First-principles data

With r2SCAN+rVV10, we obtain for Nb2Co3As6 (space group C2/m) a magnetic moment per atom of 0.00 Bohr magnetons per atom.
With r2SCAN, we obtain for Cs₂MnH₉ (space group P6₃/mmc) a magnetic moment per atom of 0.00 Bohr magnetons per atom.